initially clean ZrN(100) after adsorption of 19.1 Cl atoms per nm², in-plane supercell area: 0.84 nm2 | r2SCAN+rVV10 (remark: a rebuilt layer, which a real surface needn't reach; its electronic state is in doubt; the slab may be too thin) | mean Bader charge before modification of surface Zr bonded to 1 Cl of the added atoms 1.96 e | q_Zr from Bader analysis, averaged over surface Zr with 1 bonded added Cl, after modification 2.06 e | d_bb(Zr–N), mean over intact back bonds, before modification, surface Zr bonded to 1 added Cl 2.289 Å | mean bond distance from surface Zr carrying 1 added Cl to its back-bonded N neighbours, intact bonds, after modification 2.289 Å
α-cristobalite SiO2(101) with 4.9 single silanols per nm², band of the O-H stretch of OH bonded to Si (one mode per cell) at the reacting site before the step O-MoOCl3* + H2O → O-MoOCl2(OH)* + HCl (earlier: MoOCl4 binds at O-H and loses Cl as HCl), 1.6 nm² cell | GGA-PBEsol (remark: not checked against measurements; rough, from few k-points) | integrated IR absorption intensity per cell, summed over both in-plane polarisations 170 km/mol
SiC [P6_3mc, no. 186], Si knock-on, PKA in 4H (one of the polytype's inequivalent sites, bonds to 4 C), 192-atom supercell at 0 K, launched ~3° from [11-20], 37° from a nearest-neighbour bond, impact parameter 0.2 Å to the Si atom 3.1 Å in front, E_PKA = 56.3 eV, one trajectory | HSE06 on r2SCAN geometries (remark: not checked against measurements) | excess potential energy ΔE_pot over the pristine lattice at the trajectory's highest-energy snapshot 45.05 eV
amorphous In2O3, O atom (bonded to 4 In; 3.28 Å from the defect) at interstitial H (charge -1; as a hydroxyl; nearest metals In at 2.6 Å, In at 2.7 Å, In at 2.9 Å, In at 3.2 Å and In at 3.2 Å) | r²SCAN (remark: such values missed their lab check; a learned potential made the glass; metals trap two of the electrons, and in HSE06 such forms are almost never as stable as charge +1; includes a lasting rearrangement of the glass) | C_Q(¹⁷O) 2.12 MHz | EFG tensor asymmetry 0.03
Hf monomer on Rh(100) | transition-state theory on r2SCAN+rVV10 (remark: this method missed its lab check on barriers; the program warned about an electronic state; the prefactor is assumed, and may be tenfold off) | exchange rate per path with a surface atom at 25 °C 7.8e-13 s⁻¹ | exchange rate per path with a surface atom at 100 °C 6.1e-08 s⁻¹ | exchange rate per path with a surface atom at 250 °C 0.023 s⁻¹ | exchange rate per path with a surface atom at 400 °C 28 s⁻¹
single chromium adatom at the B-type step edge, with its triangular microfacet, on ruthenium (0001) | RPBE (remark: the same calculation in r2SCAN+rVV10 missed its lab check on metal adatoms; functionals disagree on its spin) | adsorption energy at the step foot, relative to the free atom (negative = bound) -3.148 eV
CuAu-ordered GaAlAs2 [P-4m2], Nb on Al's site, an ordered alloy | DD-RSH-CAM (remark: less sure for a partly filled d or f shell) | (0/+) donor level above the valence band 0.51 eV | (0/+) donor level below the conduction band 1.50 eV
Mo3Si [Pm-3n], interstitial Nb | r²SCAN (remark: not checked against measurements; it pushes an atom of Mo off its site) | solution energy of Nb relative to bulk Nb 7.39 eV